First-principles data

At the r2SCAN on HSE06 geometries level, a nearest-neighbor Cl_{O}–C_{Al} pair in alpha-Al2O3 (charge +1, spin 1/2, about C1 symmetry, nucleus: O with 1 C at 1.40 Å and 3 Al at 1.95 to 2.18 Å, 1.4 Å from the atom with the most spin) shows a ¹⁷O quadrupole coupling constant of -9.21 MHz and a N↑ − N↓ in the atom's Voronoi cell of 0.046 electrons.